Simulation summary

We ran r²SCAN on interstitial Cl in amorphous In-Zn-O with an In/Zn atomic ratio of 5/1 (charge -1, as a chloride ion, with Cl bonded to In at 2.64 Å, In at 2.92 Å) (remark: a learned potential made the glass) and found that its highest harmonic wavenumber of the defect's atoms, with the host held is 245 cm-1 and its Bader charge of that Cl is -0.71 e.
When one added water molecule (whole or as two hydroxyls) in amorphous In-Ga-Zn oxide (In:Ga:Zn = 4:2:3) (charge 0, as two hydroxyls, with O bonded to Zn at 2.02 Å, In at 2.18 Å, In at 2.43 Å, and O bonded to Zn at 2.01 Å, Zn at 2.07 Å, In at 2.42 Å) is calculated with r²SCAN (remark: a learned potential made the glass), the highest harmonic wavenumber of the defect's atoms, with the host held is 3348 cm-1 and the mean Bader charge of that O is -1.29 e.
We ran r²SCAN on the O-site F dopant in amorphous InGaZnO (In/Ga/Zn = 1/3/2) (charge -1, as a fluoride ion, with two electrons trapped near it, with F bonded to Ga at 1.90 Å, Ga at 2.16 Å, Ga at 2.17 Å) (remark: a learned potential made the glass; in a larger cell the conduction band may take its electrons) and found that its highest harmonic wavenumber of the defect's atoms, with the host held is 441 cm-1 and its Bader charge of that F is -0.80 e.
We ran r²SCAN on one added water molecule (whole or as two hydroxyls) in amorphous Ga-Zn oxide (Ga:Zn = 5:1) (charge 0, as two hydroxyls, with O bonded to Ga at 1.90 Å, Ga at 1.93 Å, Zn at 2.18 Å, and O bonded to Ga at 1.89 Å) (remark: a learned potential made the glass) and found that its highest harmonic wavenumber of the defect's atoms, with the host held is 3795 cm-1 and its mean Bader charge of that O is -1.29 e.